Simulation summary

According to r2SCAN on HSE06 geometries, an yttrium–lanthanum defect pair (Y$_{\mathrm{Zr}}$–La$_{\mathrm{Zr}}$) in baddeleyite (ZrO$_2$) (charge -1, spin 1/2, about C1 symmetry, nucleus: Zr with 7 O at 2.05 to 2.25 Å, 3.07 Å from the atom with the most spin) (remark: this charge is never the stable one; the isotropic part lacks core polarization; in a test radical the isotropic part was over 25% off the all-electron value) has a Zr-91 spin-dipolar hyperfine constant A$_{dip}$ (A∥ = A$_{iso}$ + 2A_dip) of 0.25 MHz. According to PBE0-D3(BJ) on r2SCAN+rVV10 geometries, the reaction Si-O + NH3 → Si-NH2 + H-O of one molecule with one Si-O bond in non-crystalline Zn$_2$SiO$_4$ (at a representative 1.61 Å Si–O bond, with the attacked Si coordinated by 4 O, and the leaving O by 1 Si and 2 Zn at 108° and 143° to that bond) (remark: the same calculation in r2SCAN+rVV10 missed its lab check on reaction energies; a learned potential made the glass; other bonds change too; the search is unsure in glasses with a metal; the attacked bond doesn't fully break) has a reaction energy relative to the gas-phase molecule and the pristine glass (negative = exothermic) of 1.41 eV. According to HSE06 hybrid DFT, a nickel interstitial (Ni$_{\mathrm{i}}$) in cubic CdS (F$\bar{4}$3m) (remark: a lower state may be missing; this method missed its lab check on levels) has a photoluminescence linewidth at 300 K for recombination of a conduction-band electron with the defect in charge state +2 of 0.39 eV. At the rev-vdW-DF2 on r2SCAN+rVV10 geometries level, the reaction Al-O + H2 → Al-H + H-O of one molecule with one Al-O bond in non-crystalline LaAlO$_3$ (minimum from a search over such bonds) (remark: the same calculation in r2SCAN+rVV10 missed its lab check on reaction energies; a learned potential made the glass; the search is unsure in glasses with a metal; the attacked bond doesn't fully break) shows a reaction energy relative to the gas-phase molecule and the pristine glass (negative = exothermic) of 0.03 eV. According to r2SCAN meta-GGA, an O vacancy with added H near the interface of orthorhombic HfO2(100) on amorphous SiO2 (0.3 Å into the orthorhombic HfO2 from interface 1) (remark: one site in one model; includes a wider rearrangement of the stack; not checked against measurements) has a binding energy (positive if bound) relative to interstitial H 6.4 Å into the amorphous SiO2 (Fermi level at the CBM of orthorhombic HfO2) of 0.60 eV. According to HSE06-D3(BJ)//r2SCAN+rVV10, the etch step (*C)3Si• + ClF3(g) → (*C)3SiF + ClF2(g) (the dangling bond taking F from ClF3) on 4H-SiC(0001), with one H on each top Si atom (0.98 nm² cell) (remark: not checked against measurements; a structure isn't fully relaxed; on the hexagonally stacked one of this polytype's two terraces) has a reaction energy from separated reactants to separated products of -4.53 eV. At the r2SCAN+rVV10 level, the band of the antisymmetric Ge-O stretch of OH bonded to Ge (one mode per cell) at the reacting site after the step Ge-O-H* + HfCl4 → Ge-O-HfCl3* + HCl (earlier: GeCl4 binds at O-H and loses Cl as HCl, then H2O replaces the grafted group's Cl with OH, releasing HCl (three times)) on α-cristobalite SiO$_2$(101) surface with 4.9 single silanol groups per nm² (1.6 nm² surface cell) (remark: not checked against measurements; the product may have lower forms) shows an I$_{IR}$ per cell (E ⊥ surface) of 16 km/mol. According to r2SCAN meta-GGA, technetium incorporated on the indium sublattice (Tc$_{\mathrm{In}}$) in bixbyite In$_2$O$_3$ (Ia$\bar{3}$) (In site type: 6 × O at mean 2.19 Å, spin polarization 1 μB at q = +3 and 2 μB at q = +2) (remark: the host also self-traps holes; such energies were too low in their lab check) has a Franck-Condon photoionization energy for hole release from charge +3 of 1.15 eV. According to r2SCAN+rVV10//rev-vdW-DF2, the reaction Ni(tmeda)Cl* → NiCl* + tmeda* on Ni/Si-terminated NiSi(010) (axes b < a < c) (tmeda: tetramethylethylenediamine) (remark: this method puts whole depositions too far uphill) has a ΔE of reaction with adsorbates at infinite separation of -0.33 eV. At the r2SCAN with a full core hole level, an O atom (neighbours In at 2.06 Å (which has 5 O), In at 2.10 Å (5 O), In at 2.15 Å (6 O)) in amorphous In-Zn-O with In:Zn = 5:1 (non-defective cell, melt-quench realization 3, spectrum broadened by 1 eV, photon energies calibrated using the experimental ZnO peak) (remark: such values missed their lab check; a learned potential made the glass) shows an oxygen K-edge XAS onset (0.25 Mb cross-section threshold) of 531.00 eV, a spectral centroid E$_c$ of the oxygen K-edge absorption in the range 528 to 548 eV of 538.18 eV, a location of the 1st of 3 maxima in the O K-edge absorption cross-section of 532.7 eV, an O K-edge absorption peak energy (2nd of 3 peaks) of 537.9 eV and an energy of the 3rd of 3 peaks in the O K-edge XAS spectrum of 541.3 eV. According to r2SCAN on r2SCAN+rVV10 geometries, HfS$_2$ (P-3m1) with 1.04% N substitution for S (3.1×10²⁰ cm⁻³) (bulk layered compound, periodic impurities in the neutral charge state, lattice vectors from r2SCAN+rVV10 before doping, SOC off) (remark: not checked against measurements) has a root-mean-square matrix element for hole scattering by dopants, multiplied by the cell volume, at wavevector transfer 0.50 Å⁻¹ and 0.02 eV from the band edge of 21 eV Å³. At the r2SCAN meta-GGA level, an O atom (bonded to 4 Zn; 2.61 Å from the defect) at interstitial H (charge -1; as a hydroxyl; nearest metals Zn at 2.2 Å, Zn at 2.4 Å, Ga at 2.4 Å, Zn at 2.7 Å and Zn at 2.8 Å) in amorphous In-Ga-Zn oxide (In:Ga:Zn = 1:3:6) (remark: such values missed their lab check; a learned potential made the glass; metals trap two of the electrons, and in HSE06 such forms are almost never as stable as charge +1; includes a lasting rearrangement of the glass) shows an oxygen-17 quadrupolar coupling C_Q of -2.73 MHz and an electric field gradient asymmetry parameter of 0.28. At the GGA-PBEsol level, perovskite BaTiO3 with 1 Na for Ba and 1 Nb for Ti in 8 formula units (one quasi-random cell, stress-free, space group R3m, pseudocubic axes a ≤ b ≤ c) (remark: the same calculation in r2SCAN+rVV10 missed its lab check; the cell is polar, so this may be a frozen ferroelectric's response) shows a wavenumber of the soft transverse optical phonon polarised along a of 121 cm⁻¹, a soft TO mode frequency for E ∥ b of 121 cm⁻¹, a soft-mode frequency along the c axis of 121 cm⁻¹, a relative weight of the soft mode in the phonon part of the permittivity (E ∥ a) of 0.18, a soft-mode share of the b-axis lattice permittivity of 0.18 and a soft-mode dielectric strength normalised to the sum over all polar phonons (E ∥ c) of 0.18. According to DD-PBE0 on HSE06 geometries, an yttrium–silicon defect pair (Y$_{\mathrm{La}}$–Si$_{\mathrm{La}}$) in hexagonal La$_2$O$_3$ (P$\bar{3}$m1) (charge 0, spin 1/2, about Cs symmetry, nucleus: La with 7 O at 2.35 to 2.75 Å, 6.64 Å from the atom with the most spin, mean of 2 alike) (remark: this charge is never the stable one; the isotropic part lacks core polarization) has a ¹³⁹La Fermi contact hyperfine coupling of 13.7 MHz and an anisotropic ¹³⁹La hyperfine coupling constant b (A∥ = a + 2b) of -0.23 MHz. According to r2SCAN+rVV10, the reaction Ga(CH3)3(g) + H* → Ga(CH3)2* + CH4(g) (exchange with a surface group; the two bonds swap partners) at a surface Sn atom next to Ge on hydrogen-terminated Ge(001)-2×1 surface (2.56 nm² supercell) has a ZPE(TS) − ZPE(adsorbed state) of 0.00 eV, a ΔE$_{ZPE}$ of the TS with respect to the separated reactants of 0.04 eV, a change in zero-point energy on adsorption, before reaction of 0.05 eV and a change in zero-point energy from the separated reactants to the separated products of 0.11 eV. According to rev-vdW-DF2, the transition state for F diffusion into Cu(110) (F coverage 1.8 nm⁻², path between the lowest-energy surface site and the lowest-energy site at 2.15–4.3 Å depth) (remark: a whole plane shifted sideways, so it may depend on the slab's size; the saddle leads to a state with a displaced host atom) has a perpendicular height of fluorine measured from the outermost atoms of the clean surface of -2.75 Å, a distance between F and the closest Cu atom of 2.11 Å and a q$_{Bader}$(F) of -0.75 e.